{"formula": "a-In-Ga-O (cation ratio In:Ga = 1:5)", "case": "O atom (bonded to 3 Ga; 1.72 Å from the defect) at an O vacancy (charge +2; the missing O was bonded to 3 Ga; nearest metals Ga at 1.9 Å, Ga at 1.9 Å, Ga at 2.0 Å, Ga at 3.5 Å and Ga at 3.6 Å)", "xc": "HSE06 on r²SCAN geometries", "remark": "such values missed their lab check; a learned potential made the glass", "¹⁷O quadrupolar coupling constant C_Q [MHz]": 5.00}
{"formula": "amorphous In-Ga-Zn oxide (In:Ga:Zn = 4:1:1)", "case": "O atom (bonded to 3 In; to 4 In without the defect; 2.81 Å from the defect) at interstitial H (charge -1; as a hydroxyl; nearest metals Ga at 2.4 Å, In at 2.7 Å, In at 2.7 Å, In at 2.9 Å and In at 3.1 Å)", "xc": "HSE06 on r²SCAN geometries", "remark": "such values missed their lab check; a learned potential made the glass; metals trap two of the electrons, and in HSE06 such forms are almost never as stable as charge +1; includes a lasting rearrangement of the glass", "¹⁷O quadrupolar coupling constant C_Q [MHz]": -2.80}
{"formula": "amorphous indium gallium zinc oxide with an atomic ratio of In:Ga:Zn = 10:1:1", "case": "O atom (bonded to 3 In; 3.06 Å from the defect) at an O vacancy holding one H (charge +1; as H on metal; the missing O was bonded to 2 In and 1 Ga; nearest metals Ga at 2.0 Å, In at 2.3 Å, In at 2.7 Å, Zn at 3.7 Å and Ga at 3.8 Å)", "xc": "LAK on r²SCAN geometries", "remark": "such values missed their lab check; a learned potential made the glass", "¹⁷O quadrupolar coupling constant C_Q [MHz]": 4.92}
{"formula": "a-In-Ga-O (cation ratio In:Ga = 1:2)", "case": "O atom (bonded to 1 In and 2 Ga at 1.85 to 2.11 Å) (the higher in coupling of 2 such), defect-free, quenched sample 5", "xc": "HSE06 on r²SCAN geometries", "remark": "such values missed their lab check; a learned potential made the glass", "¹⁷O quadrupolar coupling constant C_Q [MHz]": 6.09}
{"formula": "amorphous indium gallium zinc oxide with an atomic ratio of In:Ga:Zn = 2:3:1", "case": "O atom (bonded to 1 In and 2 Ga; 2.45 Å from the defect) at an O vacancy with one H 3.9 Å away (charge -1; as H on metal; the missing O was bonded to 1 In, 2 Ga and 1 Zn; the metals nearest to the vacant site are Zn at 1.5 Å, Ga at 1.8 Å, Ga at 2.1 Å, Zn at 2.6 Å and In at 3.6 Å)", "xc": "HSE06 on r²SCAN geometries", "remark": "such values missed their lab check; a learned potential made the glass; metals trap two of the electrons, and in HSE06 such forms are almost never as stable as charge +1", "¹⁷O quadrupolar coupling constant C_Q [MHz]": 6.60}
{"formula": "a-In-Zn-O (cation ratio In:Zn = 1:5)", "case": "O atom (neighbours Zn at 1.91 Å (which has 3 O), Zn at 2.07 Å (4 O), Zn at 2.14 Å (4 O), In at 2.14 Å (5 O); 2.35 Å from the defect) at an O vacancy (charge +2; the missing O was bonded to 1 In and 3 Zn; nearest metals Zn at 1.7 Å, Zn at 1.9 Å, Zn at 2.5 Å, In at 2.7 Å and Zn at 3.3 Å)", "xc": "LAK on r²SCAN geometries", "remark": "such values missed their lab check; a learned potential made the glass; includes a lasting rearrangement of the glass", "¹⁷O quadrupolar coupling constant C_Q [MHz]": -3.04, "EFG asymmetry parameter η": 0.62}
{"formula": "a-In-Zn-O (cation ratio In:Zn = 1:3)", "case": "O atom (bonded to 1 In and 3 Zn; 2.94 Å from the defect) at an O vacancy (charge +2; the missing O was bonded to 1 In and 2 Zn; nearest metals Zn at 2.2 Å, In at 2.2 Å, Zn at 2.2 Å, Zn at 2.5 Å and Zn at 2.8 Å)", "xc": "r²SCAN", "remark": "such values missed their lab check; a learned potential made the glass", "¹⁷O quadrupolar coupling constant C_Q [MHz]": -3.07, "EFG asymmetry parameter η": 0.77}
{"formula": "a-Ga-Zn-O (cation ratio Ga:Zn = 2:1)", "case": "O atom (bonded to 2 Ga and 1 Zn at 1.88 to 2.03 Å), defect-free, quenched sample 3", "xc": "r²SCAN", "remark": "such values missed their lab check; a learned potential made the glass", "¹⁷O quadrupolar coupling constant C_Q [MHz]": 5.65, "EFG asymmetry parameter η": 0.09}
{"formula": "a-In-Ga-O (cation ratio In:Ga = 3:1)", "case": "O atom (bonded to 2 In and 2 Ga; 3.84 Å from the defect) at interstitial H (charge -1; as H on metal; nearest metals Ga at 1.7 Å, In at 2.0 Å, Ga at 2.6 Å, In at 3.6 Å and Ga at 3.7 Å)", "xc": "LAK on r²SCAN geometries", "remark": "such values missed their lab check; a learned potential made the glass; usually not the lowest form at this charge", "¹⁷O quadrupolar coupling constant C_Q [MHz]": -3.05}
{"formula": "amorphous In-Ga-Zn oxide (In:Ga:Zn = 3:1:1)", "case": "O atom (bonded to 3 In and 1 Zn; 2.90 Å from the defect) at an O vacancy with one H 4.0 Å away (charge -1; as H on metal; the missing O was bonded to 2 In and 2 Zn; the metals nearest to the vacant site are Ga at 1.6 Å, In at 1.6 Å, Zn at 2.1 Å, Ga at 3.2 Å and Zn at 3.4 Å)", "xc": "LAK on r²SCAN geometries", "remark": "such values missed their lab check; a learned potential made the glass; it may ionize in a larger cell; metals trap two of the electrons, and in HSE06 such forms are almost never as stable as charge +1", "¹⁷O quadrupolar coupling constant C_Q [MHz]": -2.19}
{"formula": "a-In-Ga-O (cation ratio In:Ga = 2:1)", "case": "O atom (neighbours Ga at 1.84 Å (which has 4 O), In at 2.08 Å (5 O), In at 2.19 Å (5 O); 2.13 Å from the defect) at an O vacancy (charge +2; the missing O was bonded to 2 In and 1 Ga; nearest metals Ga at 2.0 Å, In at 2.3 Å, In at 2.6 Å, Ga at 2.9 Å and Ga at 3.7 Å)", "xc": "r²SCAN", "remark": "such values missed their lab check; a learned potential made the glass", "¹⁷O quadrupolar coupling constant C_Q [MHz]": 6.11, "EFG asymmetry parameter η": 0.09}
{"formula": "amorphous In-Zn oxide (In:Zn = 1:2)", "case": "O atom (bonded to 2 In and 2 Zn; 2.92 Å from the defect) at an O vacancy holding one H (charge +1; as H on metal; the missing O was bonded to 2 In and 2 Zn; nearest metals Zn at 2.0 Å, In at 2.1 Å, Zn at 2.1 Å, In at 2.5 Å and Zn at 2.9 Å)", "xc": "HSE06 on r²SCAN geometries", "remark": "such values missed their lab check; a learned potential made the glass", "¹⁷O quadrupolar coupling constant C_Q [MHz]": 3.25}
{"formula": "amorphous In-Ga-Zn oxide (In:Ga:Zn = 1:2:1)", "case": "O atom (bonded to 1 In and 2 Ga at 1.91 to 2.15 Å), defect-free, quenched sample 8", "xc": "HSE06 on r²SCAN geometries", "remark": "such values missed their lab check; a learned potential made the glass", "¹⁷O quadrupolar coupling constant C_Q [MHz]": 7.00}
{"formula": "amorphous In-Ga-Zn oxide (In:Ga:Zn = 1:3:6)", "case": "O atom (bonded to 1 In, 1 Ga and 2 Zn at 1.92 to 2.17 Å), defect-free, quenched sample 8", "xc": "HSE06 on r²SCAN geometries", "remark": "such values missed their lab check; a learned potential made the glass", "¹⁷O quadrupolar coupling constant C_Q [MHz]": -2.06}
{"formula": "amorphous indium gallium zinc oxide with an atomic ratio of In:Ga:Zn = 3:2:1", "case": "O atom (bonded to 1 In and 2 Ga; 2.75 Å from the defect) at an O vacancy holding one H (charge +1; as H on metal; the missing O was bonded to 2 In and 2 Ga; nearest metals Ga at 1.8 Å, Ga at 2.1 Å, In at 2.5 Å, In at 2.6 Å and In at 3.6 Å)", "xc": "r²SCAN", "remark": "such values missed their lab check; a learned potential made the glass", "¹⁷O quadrupolar coupling constant C_Q [MHz]": 3.99, "EFG asymmetry parameter η": 0.70}
{"formula": "a-In-Zn-O (cation ratio In:Zn = 2:1)", "case": "O atom (bonded to 3 In and 1 Zn; 2.64 Å from the defect) at an O vacancy holding one H (charge +1; as H on metal; the missing O was bonded to 4 In; nearest metals In at 1.9 Å, In at 2.1 Å, In at 2.4 Å, In at 2.6 Å and In at 3.3 Å)", "xc": "HSE06 on r²SCAN geometries", "remark": "such values missed their lab check; a learned potential made the glass", "¹⁷O quadrupolar coupling constant C_Q [MHz]": 5.17}
{"formula": "In₂O₃ with an amorphous structure", "case": "O atom (bonded to 3 In; 3.58 Å from the defect) at an O vacancy (charge 0; the missing O was bonded to 4 In; nearest metals In at 1.8 Å, In at 1.9 Å, In at 2.2 Å, In at 2.9 Å and In at 3.5 Å)", "xc": "LAK on r²SCAN geometries", "remark": "such values missed their lab check; a learned potential made the glass; it may ionize in a larger cell", "¹⁷O quadrupolar coupling constant C_Q [MHz]": 4.73}
{"formula": "amorphous indium gallium zinc oxide with an atomic ratio of In:Ga:Zn = 1:4:1", "case": "O atom (bonded to 1 Ga and 2 Zn; to 2 Ga and 2 Zn without the defect; 3.06 Å from the defect) at an O vacancy (charge +2; the missing O was bonded to 1 In, 2 Ga and 1 Zn; nearest metals In at 2.4 Å, Ga at 2.5 Å, Zn at 2.7 Å, Ga at 2.8 Å and Zn at 3.2 Å)", "xc": "HSE06 on r²SCAN geometries", "remark": "such values missed their lab check; a learned potential made the glass; includes a lasting rearrangement of the glass", "¹⁷O quadrupolar coupling constant C_Q [MHz]": 3.70}
{"formula": "a-In-Ga-O (cation ratio In:Ga = 1:1)", "case": "O atom (neighbours Ga at 1.93 Å (which has 4 O), In at 2.12 Å (4 O), In at 2.18 Å (5 O), In at 2.42 Å (6 O); 2.65 Å from the defect) at an O vacancy with one H 4.3 Å away (charge -1; as H on metal; the missing O was bonded to 1 In and 2 Ga; the metals nearest to the vacant site are Ga at 1.6 Å, Ga at 1.7 Å, In at 1.8 Å, Ga at 2.7 Å and Ga at 4.2 Å)", "xc": "HSE06 on r²SCAN geometries", "remark": "such values missed their lab check; a learned potential made the glass; metals trap two of the electrons, and in HSE06 such forms are almost never as stable as charge +1", "¹⁷O quadrupolar coupling constant C_Q [MHz]": 3.24, "EFG asymmetry parameter η": 0.32}
{"formula": "amorphous indium gallium zinc oxide with an atomic ratio of In:Ga:Zn = 2:1:3", "case": "O atom (bonded to 2 In, 1 Ga and 1 Zn; 2.82 Å from the defect) at an O vacancy (charge 0; the missing O was bonded to 3 In; nearest metals In at 1.9 Å, In at 2.0 Å, In at 2.6 Å, Ga at 2.7 Å and Ga at 3.2 Å)", "xc": "HSE06 on r²SCAN geometries", "remark": "such values missed their lab check; a learned potential made the glass", "¹⁷O quadrupolar coupling constant C_Q [MHz]": 1.50}
{"formula": "a-In-Zn-O (cation ratio In:Zn = 1:1)", "case": "O atom (bonded to 1 In and 3 Zn; 2.92 Å from the defect) at an O vacancy holding one H (charge -1; as H on metal; the missing O was bonded to 1 In and 3 Zn; nearest metals Zn at 2.2 Å, Zn at 2.2 Å, Zn at 2.2 Å, In at 2.3 Å and Zn at 2.7 Å)", "xc": "LAK on r²SCAN geometries", "remark": "such values missed their lab check; a learned potential made the glass; it may ionize in a larger cell; metals trap two of the electrons, and in HSE06 such forms are almost never as stable as charge +1", "¹⁷O quadrupolar coupling constant C_Q [MHz]": -1.57}
{"formula": "amorphous In-Ga-Zn oxide (In:Ga:Zn = 1:3:2)", "case": "O atom (bonded to 1 In and 2 Ga; 2.79 Å from the defect) at an O vacancy holding one H (charge -1; as H on metal; the missing O was bonded to 2 Ga and 2 Zn; nearest metals Ga at 1.8 Å, Zn at 2.2 Å, Ga at 2.4 Å, Zn at 3.3 Å and Ga at 3.6 Å)", "xc": "HSE06 on r²SCAN geometries", "remark": "such values missed their lab check; a learned potential made the glass; metals trap two of the electrons, and in HSE06 such forms are almost never as stable as charge +1", "¹⁷O quadrupolar coupling constant C_Q [MHz]": 5.11}
{"formula": "amorphous Ga-Zn oxide (Ga:Zn = 1:5)", "case": "O atom (bonded to 2 Ga and 1 Zn; 2.91 Å from the defect) at an O vacancy (charge 0; the missing O was bonded to 1 Ga and 2 Zn; nearest metals Ga at 1.5 Å, Zn at 1.5 Å, Zn at 1.8 Å, Ga at 3.1 Å and Zn at 3.2 Å)", "xc": "r²SCAN", "remark": "such values missed their lab check; a learned potential made the glass", "¹⁷O quadrupolar coupling constant C_Q [MHz]": 4.05, "EFG asymmetry parameter η": 0.88}
{"formula": "amorphous indium gallium zinc oxide with an atomic ratio of In:Ga:Zn = 2:1:2", "case": "O atom (bonded to 1 In, 1 Ga and 1 Zn; 3.73 Å from the defect) at an O vacancy (charge +2; the missing O was bonded to 1 In, 1 Ga and 2 Zn; nearest metals Ga at 2.1 Å, Zn at 2.4 Å, In at 2.6 Å, Zn at 2.8 Å and In at 3.1 Å)", "xc": "HSE06 on r²SCAN geometries", "remark": "such values missed their lab check; a learned potential made the glass; includes a lasting rearrangement of the glass; the sign means little, as η is near 1", "¹⁷O quadrupolar coupling constant C_Q [MHz]": -4.55}